PBEsol + Boltzmann transport with a constant mean free path run on Sc₄NCl₆ (Pbam, no. 55), r²SCAN geometry, c < a < b setting (remark: not checked against measurements) finished: transverse orbital magnetoresistance Δρ/ρ at Bλ = 100 T nm (averaged over three axes) = 1.9 %, transverse orbital magnetoresistance Δρ/ρ at Bλ = 1000 T nm (averaged over three axes) = 54 %, relative resistivity change from orbital motion in a longitudinal magnetic field, averaged over three axes at Bℓ = 100 T nm = 2.2 %, relative resistivity change from orbital motion in a longitudinal magnetic field, averaged over three axes at Bℓ = 1000 T nm = 62 %
HSE06 + Boltzmann transport with a constant mean free path run on A15 Mo₃Os, geometry optimized at the r²SCAN level (remark: not checked against measurements) finished: transverse orbital magnetoresistance Δρ/ρ at Bλ = 100 T nm (averaged over three axes) = 4.5 %, transverse orbital magnetoresistance Δρ/ρ at Bλ = 1000 T nm (averaged over three axes) = 86 %, relative resistivity change from orbital motion in a longitudinal magnetic field, averaged over three axes at Bℓ = 100 T nm = 1.6 %, relative resistivity change from orbital motion in a longitudinal magnetic field, averaged over three axes at Bℓ = 1000 T nm = 22 %
r2SCAN+SOC + Boltzmann transport with a constant mean free path run on NbOsTe4 (Pmn21), r2SCAN structure, axes a < b < c (remark: not checked against measurements; without dispersion, so weakly bound layers or chains may lie too far apart) finished: transverse orbital magnetoresistance Δρ/ρ at Bλ = 100 T nm (averaged over three axes) = 3.7 %, transverse orbital magnetoresistance Δρ/ρ at Bλ = 1000 T nm (averaged over three axes) = 110 %, relative resistivity change from orbital motion in a longitudinal magnetic field, averaged over three axes at Bℓ = 100 T nm = 1.1 %, relative resistivity change from orbital motion in a longitudinal magnetic field, averaged over three axes at Bℓ = 1000 T nm = 14 %
r2SCAN + Boltzmann transport with a constant mean free path run on SrPd₅ (P6/mmm, no. 191), geometry optimized at the r²SCAN level (remark: not checked against measurements) finished: transverse orbital magnetoresistance Δρ/ρ at Bλ = 100 T nm (averaged over three axes) = 2.2 %, transverse orbital magnetoresistance Δρ/ρ at Bλ = 1000 T nm (averaged over three axes) = 45 %, relative resistivity change from orbital motion in a longitudinal magnetic field, averaged over three axes at Bℓ = 100 T nm = 1.1 %, relative resistivity change from orbital motion in a longitudinal magnetic field, averaged over three axes at Bℓ = 1000 T nm = 18 %
LAK + Boltzmann transport with a constant mean free path run on Li₂CuP (P6₃/mmc, no. 194), geometry optimized at the r²SCAN level (remark: not checked against measurements) finished: transverse orbital magnetoresistance Δρ/ρ at Bλ = 100 T nm (averaged over three axes) = 2.4 %, transverse orbital magnetoresistance Δρ/ρ at Bλ = 1000 T nm (averaged over three axes) = 63 %, relative resistivity change from orbital motion in a longitudinal magnetic field, averaged over three axes at Bℓ = 100 T nm = 0.12 %, relative resistivity change from orbital motion in a longitudinal magnetic field, averaged over three axes at Bℓ = 1000 T nm = 2.2 %
r2SCAN + Boltzmann transport with a constant mean free path run on Nb3B4 (Immm), r2SCAN structure, axes a < b < c (remark: not checked against measurements) finished: transverse orbital magnetoresistance Δρ/ρ at Bλ = 100 T nm (averaged over three axes) = 1.7 %, transverse orbital magnetoresistance Δρ/ρ at Bλ = 1000 T nm (averaged over three axes) = 39 %, relative resistivity change from orbital motion in a longitudinal magnetic field, averaged over three axes at Bℓ = 100 T nm = 1.0 %, relative resistivity change from orbital motion in a longitudinal magnetic field, averaged over three axes at Bℓ = 1000 T nm = 19 %
LAK + Boltzmann transport with a constant mean free path run on Re2SbO6 (C2/c), r2SCAN structure, axes b < c < a (remark: not checked against measurements) finished: transverse orbital magnetoresistance Δρ/ρ at Bλ = 100 T nm (averaged over three axes) = 1.3 %, transverse orbital magnetoresistance Δρ/ρ at Bλ = 1000 T nm (averaged over three axes) = 42 %, relative resistivity change from orbital motion in a longitudinal magnetic field, averaged over three axes at Bℓ = 100 T nm = 0.57 %, relative resistivity change from orbital motion in a longitudinal magnetic field, averaged over three axes at Bℓ = 1000 T nm = 12 %
LAK + Boltzmann transport with a constant mean free path run on L21 YAu₂In, geometry optimized at the r²SCAN level (remark: not checked against measurements) finished: transverse orbital magnetoresistance Δρ/ρ at Bλ = 100 T nm (averaged over three axes) = 1.7 %, transverse orbital magnetoresistance Δρ/ρ at Bλ = 1000 T nm (averaged over three axes) = 47 %, relative resistivity change from orbital motion in a longitudinal magnetic field, averaged over three axes at Bℓ = 100 T nm = 1.2 %, relative resistivity change from orbital motion in a longitudinal magnetic field, averaged over three axes at Bℓ = 1000 T nm = 18 %
HSE06 + Boltzmann transport with a constant mean free path run on Pt2Si (I4/mmm), r2SCAN structure (remark: not checked against measurements) finished: transverse orbital magnetoresistance Δρ/ρ at Bλ = 100 T nm (averaged over three axes) = 0.78 %, transverse orbital magnetoresistance Δρ/ρ at Bλ = 1000 T nm (averaged over three axes) = 21 %, relative resistivity change from orbital motion in a longitudinal magnetic field, averaged over three axes at Bℓ = 100 T nm = 0.25 %, relative resistivity change from orbital motion in a longitudinal magnetic field, averaged over three axes at Bℓ = 1000 T nm = 9.6 %
r2SCAN + Boltzmann transport with a constant mean free path run on Pt₅Se₄ (P2₁/c, no. 14), crystal structure from r2SCAN, cell edges b, a, c in order of increasing length (remark: not checked against measurements) finished: transverse orbital magnetoresistance Δρ/ρ at Bλ = 100 T nm (averaged over three axes) = 4.2 %, transverse orbital magnetoresistance Δρ/ρ at Bλ = 1000 T nm (averaged over three axes) = 93 %, relative resistivity change from orbital motion in a longitudinal magnetic field, averaged over three axes at Bℓ = 100 T nm = 2.9 %, relative resistivity change from orbital motion in a longitudinal magnetic field, averaged over three axes at Bℓ = 1000 T nm = 50 %
HSE06 + Boltzmann transport with a constant mean free path run on TaNi₂Te₃ (P2₁/m, no. 11), crystal structure from r2SCAN, cell edges b, a, c in order of increasing length (remark: not checked against measurements; without dispersion, so weakly bound layers or chains may lie too far apart) finished: transverse orbital magnetoresistance Δρ/ρ at Bλ = 100 T nm (averaged over three axes) = 2.9 %, transverse orbital magnetoresistance Δρ/ρ at Bλ = 1000 T nm (averaged over three axes) = 72 %, relative resistivity change from orbital motion in a longitudinal magnetic field, averaged over three axes at Bℓ = 100 T nm = 2.8 %, relative resistivity change from orbital motion in a longitudinal magnetic field, averaged over three axes at Bℓ = 1000 T nm = 61 %
r2SCAN + Boltzmann transport with a constant mean free path run on YGaI (P3̄m1, no. 164), geometry optimized at the r²SCAN level (remark: not checked against measurements; without dispersion, so weakly bound layers or chains may lie too far apart) finished: transverse orbital magnetoresistance Δρ/ρ at Bλ = 100 T nm (averaged over three axes) = 1.3 %, transverse orbital magnetoresistance Δρ/ρ at Bλ = 1000 T nm (averaged over three axes) = 61 %, relative resistivity change from orbital motion in a longitudinal magnetic field, averaged over three axes at Bℓ = 100 T nm = 0.12 %, relative resistivity change from orbital motion in a longitudinal magnetic field, averaged over three axes at Bℓ = 1000 T nm = 2.3 %
LAK + Boltzmann transport with a constant mean free path run on Ti₆Si₂B (P6̄2m, no. 189), geometry optimized at the r²SCAN level (remark: not checked against measurements) finished: transverse orbital magnetoresistance Δρ/ρ at Bλ = 100 T nm (averaged over three axes) = 0.47 %, transverse orbital magnetoresistance Δρ/ρ at Bλ = 1000 T nm (averaged over three axes) = 25 %, relative resistivity change from orbital motion in a longitudinal magnetic field, averaged over three axes at Bℓ = 100 T nm = 0.24 %, relative resistivity change from orbital motion in a longitudinal magnetic field, averaged over three axes at Bℓ = 1000 T nm = 12 %
r2SCAN + Boltzmann transport with a constant mean free path run on Pt₅SiSb (P4/mmm, no. 123), geometry optimized at the r²SCAN level (remark: not checked against measurements) finished: transverse orbital magnetoresistance Δρ/ρ at Bλ = 100 T nm (averaged over three axes) = 1.2 %, transverse orbital magnetoresistance Δρ/ρ at Bλ = 1000 T nm (averaged over three axes) = 34 %, relative resistivity change from orbital motion in a longitudinal magnetic field, averaged over three axes at Bℓ = 100 T nm = 0.46 %, relative resistivity change from orbital motion in a longitudinal magnetic field, averaged over three axes at Bℓ = 1000 T nm = 13 %
PBEsol + Boltzmann transport with a constant mean free path run on Li₂La₂Ge₃ (Cmcm, no. 63), after r2SCAN structural relaxation, unit cell with a < c < b (remark: not checked against measurements) finished: transverse orbital magnetoresistance Δρ/ρ at Bλ = 100 T nm (averaged over three axes) = 8.8 %, transverse orbital magnetoresistance Δρ/ρ at Bλ = 1000 T nm (averaged over three axes) = 230 %, relative resistivity change from orbital motion in a longitudinal magnetic field, averaged over three axes at Bℓ = 100 T nm = 4.1 %, relative resistivity change from orbital motion in a longitudinal magnetic field, averaged over three axes at Bℓ = 1000 T nm = 41 %
r2SCAN+SOC + Boltzmann transport with a constant mean free path run on Ni8Bi8SI (P4), r2SCAN structure (remark: not checked against measurements) finished: transverse orbital magnetoresistance Δρ/ρ at Bλ = 100 T nm (averaged over three axes) = 2.1 %, transverse orbital magnetoresistance Δρ/ρ at Bλ = 1000 T nm (averaged over three axes) = 69 %, relative resistivity change from orbital motion in a longitudinal magnetic field, averaged over three axes at Bℓ = 100 T nm = 0.78 %, relative resistivity change from orbital motion in a longitudinal magnetic field, averaged over three axes at Bℓ = 1000 T nm = 16 %